interstitial O in amorphous In-Zn oxide (In:Zn = 5:1), at a site where it rests at charge 0 as a peroxide ion, with O bonded to In at 2.16 Å, In at 2.24 Å, and O bonded to In at 2.16 Å, In at 2.28 Å, Fermi level at the conduction band minimum, against ½O2 by DD-PBE0 (remark: a learned potential made the glass; not checked against measurements, and a related check on crystals missed; one site in one model; includes a lasting rearrangement of the glass) => E^f (q = -2) -0.64 eV